compound  system  theory  remark  anisotropic ¹⁹³Ir hyperfine constant b (A∥ = a + 2b) [MHz]
AlN  Ir on the Al site (Ir_Al), charge -2, spin 1, about C3v symmetry, nucleus: Ir with 4 N at 2.03 to 2.25 Å, part of the defect and with the most spin  HSE06  transition-metal guests' couplings missed their lab check; the orbital term is left out, and may be large; the isotropic part lacks core polarization; in a test radical the isotropic part was over 25% off the all-electron value  -4.57